Simulation summary

Sb2TeSe2 [C2/m] | BEEF-vdW | B<sub>0</sub>: 15 GPa
V4AgTe8 [F-43m] | MACE-MPA-0 (machine-learned potential) | B<sub>0</sub>: 43 GPa
AuK<sub>4</sub>Br<sub>2</sub>Cl [#10] | PBEsol | B<sub>0</sub>: 15 GPa
AgCu<sub>2</sub>Au<sub>9</sub> [#65] | PET-OMat-S (machine-learned potential) | B<sub>0</sub>: 128 GPa
In2TeS5 [P1] | SevenNet-l3i5+D3(BJ) (machine-learned potential) | B<sub>0</sub>: 25 GPa
Al<sub>2</sub>AuMg<sub>8</sub> [#71] | PBEsol | B<sub>0</sub>: 48 GPa
Sc<sub>7</sub>HfAs<sub>4</sub> [#121] | PBEsol | B<sub>0</sub>: 96 GPa
Zn<sub>3</sub>Cd<sub>3</sub>Te<sub>3</sub>SSe<sub>2</sub> [#8] | Stillinger-Weber (force field) | B<sub>0</sub>: 60 GPa
PtSn<sub>2</sub>TaSe<sub>8</sub> [#156] | rVV10 | B<sub>0</sub>: 40 GPa
AgY<sub>5</sub>SeS<sub>3</sub> [#8] | PET-MAD-S 1.6 (machine-learned potential) | B<sub>0</sub>: 79 GPa
AuMnSe<sub>4</sub> [#10] | PBEsol | B<sub>0</sub>: 43 GPa
TlThTe<sub>2</sub>Br [#11] | PBEsol | B<sub>0</sub>: 21 GPa